Relaxed structures from a DFT study of these cases:
- solid Cr(C7H8)(C7H5N) (C7H8 has SMILES Cc1ccccc1, C7H5N has SMILES N#Cc1ccccc1); molecular crystal
- gaseous Cr(C7H8)(C7H5N) (C7H8 has SMILES Cc1ccccc1, C7H5N has SMILES N#Cc1ccccc1)

They can include metastable forms, forms that only their symmetry keeps from distorting, and reference structures, such as a clean host or a free molecule. Many lattices were held, and may come from another functional.

The crystal (Cr(C7H8)(C7H5N)), relaxed in rev-vdW-DF2 with the lattice free:
{"group": "Pbca", "cell": {"a": 12.049, "b": 13.548, "c": 12.9}, "sites": [["C", "8c", 0.0844, 0.6862, 0.8071], ["C", "8c", 0.0868, 0.0671, 0.3349], ["C", "8c", 0.128, 0.1773, 0.9371], ["C", "8c", 0.1299, 0.5587, 0.4567], ["C", "8c", 0.1435, 0.0515, 0.5183], ["C", "8c", 0.1459, 0.6855, 0.9958], ["C", "8c", 0.1565, 0.1841, 0.0434], ["C", "8c", 0.1584, 0.5456, 0.5626], ["C", "8c", 0.1721, 0.0626, 0.4108], ["C", "8c", 0.1734, 0.6826, 0.8887], ["C", "8c", 0.2127, 0.1766, 0.8604], ["C", "8c", 0.2134, 0.5659, 0.3804], ["C", "8c", 0.2284, 0.0441, 0.5932], ["C", "8c", 0.2303, 0.6868, 0.0727], ["Cr", "8c", 0.2444, 0.0622, 0.9732], ["H", "8c", 0.0084, 0.6477, 0.832], ["H", "8c", 0.041, 0.1702, 0.9139], ["H", "8c", 0.0433, 0.5576, 0.432], ["H", "8c", 0.0565, 0.0462, 0.5412], ["H", "8c", 0.0586, 0.6857, 0.0193], ["H", "8c", 0.0618, 0.7364, 0.2904], ["H", "8c", 0.0922, 0.1809, 0.103], ["H", "8c", 0.0936, 0.5328, 0.6204], ["H", "8c", 0.113, 0.6526, 0.7342], ["H", "8c", 0.1901, 0.1703, 0.7784], ["H", "8c", 0.1905, 0.5722, 0.2988], ["H", "8c", 0.206, 0.0308, 0.6742], ["H", "8c", 0.2074, 0.6867, 0.1548], ["N", "8c", 0.0159, 0.0712, 0.273]]}

A free molecule (14 C, 1 Cr, 13 H and 1 N atoms), relaxed in rev-vdW-DF2:
29
pbc="F F F"
H -3.047 1.949 -1.221
H -1.646 1.555 -2.248
H -1.461 2.691 -0.897
H 2.1 -2.215 1.575
H -0.845 -2.397 2.133
H 2.15 0.139 2.447
H 1.695 -2.647 -0.865
H -0.835 -0.041 3.003
H -1.288 -2.822 -0.303
H 1.764 2.069 0.885
H 1.308 -0.725 -2.437
H -1.311 1.872 1.454
H -1.764 -0.904 -1.846
N 1.091 2.785 -2.492
C 1.3 1.891 -1.769
C -1.959 1.764 -1.215
C 1.991 -1.376 0.884
C -1.098 -1.567 1.469
C 2.022 -0.044 1.377
C 1.765 -1.621 -0.497
C -1.09 -0.238 1.959
C -1.346 -1.806 0.095
C 1.797 1.045 0.505
C 1.537 -0.544 -1.384
C -1.357 0.845 1.079
C -1.612 -0.717 -0.779
C 1.56 0.802 -0.888
C -1.642 0.62 -0.296
Cr 0.22 -0.364 0.276

A free molecule (14 C, 1 Cr, 13 H and 1 N atoms), relaxed in rev-vdW-DF2:
29
pbc="F F F"
H -2.966 2.051 -1.272
H -1.281 2.616 -1.198
H -2.2 2.335 0.307
H 0.745 -1.604 2.816
H -0.262 -3.206 -0.617
H -0.087 0.764 2.883
H 2.247 -2.356 0.948
H -1.791 -2.36 1.19
H 0.452 -1.656 -2.47
H 0.548 2.374 1.062
H 2.898 -0.751 -0.873
H -2.57 0.017 1.164
H -0.335 0.716 -2.49
N 2.316 2.554 -1.962
C 2.09 1.822 -1.08
C -2.019 1.961 -0.712
C 1.074 -0.889 2.058
C -0.65 -2.185 -0.659
C 0.606 0.45 2.098
C 1.927 -1.312 1.005
C -1.516 -1.709 0.356
C -0.249 -1.311 -1.705
C 0.957 1.361 1.074
C 2.292 -0.415 -0.028
C -1.955 -0.361 0.342
C -0.707 0.03 -1.723
C 1.808 0.933 0.001
C -1.553 0.531 -0.695
Cr 0.18 -0.401 0.182

A free molecule (14 C, 1 Cr, 13 H and 1 N atoms), relaxed in rev-vdW-DF2:
29
pbc="F F F"
H 1.777 2.556 -2.188
H 0.699 1.304 -2.845
H 2.218 0.838 -2.037
H -2.719 -1.39 1.517
H -1.25 1.313 2.767
H -0.569 -1.93 2.692
H -2.754 -1.094 -0.975
H 1.228 0.905 2.666
H -2.518 1.804 0.65
H 1.564 -2.146 1.38
H -0.63 -1.321 -2.3
H 2.42 0.965 0.466
H -1.31 1.895 -1.54
N 2.819 -1.891 -1.891
C 1.819 -1.851 -1.289
C 1.376 1.543 -2.011
C -1.807 -1.551 0.937
C -0.717 1.401 1.817
C -0.592 -1.858 1.601
C -1.828 -1.382 -0.472
C 0.68 1.176 1.759
C -1.432 1.678 0.622
C 0.614 -1.971 0.871
C -0.634 -1.502 -1.222
C 1.355 1.211 0.514
C -0.745 1.733 -0.616
C 0.597 -1.804 -0.554
C 0.653 1.495 -0.693
Cr -0.314 -0.129 0.371
